DFT results

## AgTcO3 (Pm-3m)
DFT-r2SCAN results
width of the hyperbolic energy window: 0.40 eV
chroma √(a*² + b*²): 7
color coordinate L*: 61
CIELAB a*: 2
CIELAB yellow-blue coordinate b*: 7
lowest principal plasma energy: 2.58 eV

## bulk Janus 3R-molybdenum sulfoselenide
r²SCAN+D4 results
smallest energy separation to the next band among states near the valence band maximum: 1.81 eV
m_h* along the lightest direction: 0.77 m₀
m_h* along the heaviest direction: 1.07 m₀
energy separation between the highest and second-highest valence bands at the VBM k-point: 1.95 eV
average in-plane electron effective mass: 0.70 m₀

## LiBeSb (R3m)
r²SCAN+rVV10 results
m_h* along the lightest direction: 0.16 m₀
m_h* along the heaviest direction: 0.55 m₀
hole density-of-states effective mass: 0.45 m₀
energy separation between the highest and second-highest valence bands at the VBM k-point: 0.06 eV
smallest energy separation to the next band among states near the valence band maximum: 0.00 eV
abs(E_v↑ − E_v↓): 0.00 eV

## MgBe4S5 (Cmc21)
DFT-r2SCAN results
remark: without LO-TO splitting
highest optical phonon frequency at Γ: 596 cm⁻¹

## CaMgIn6 (Fm-3m), wavelength: 532, thickness: 10
DFT-PBEsol results
chroma √(a*² + b*²): 3
planar-surface α_s: 13 %
T_vis (daylight, 10 nm thick film): 22 %
width of the hyperbolic energy window: 0.00 eV
532 nm reflectivity contrast between light polarizations: 0 points

## DyMg5CuAg3 (P4mm)
DFT-r2SCAN results
remark: 4f levels left out
theoretical electronic band gap: 0.00 eV

## Ru2NbIn (Fm-3m)
DFT-r2SCAN results
net magnetization: 0.00 μB per atom

## CsBiS2 (R-3m)
DFT-r2SCAN results
clamped-ion permittivity ε_∞ computed with the r2SCAN functional: 7.01

## dizinc titanate (Zn2TiO4) (Imma)
DFT-r2SCAN results
formation energy: -2.34 eV per atom
lab value: Zn2TiO4 (Fd-3m): formation enthalpy = -1650 kJ/mol (298 K)

## pyrite-type MgSe2
r²SCAN, with polar phonons by Feynman's polaron results
large-polaron mass m_pol (electrons): 0.812 m₀

## In2ZrBr3Cl3 (R3)
r²SCAN+rVV10 results
formation energy: -1.47 eV per atom

## Bi3Te2S (P-3m1)
r²SCAN+rVV10 results
net magnetization: 0.00 μB per atom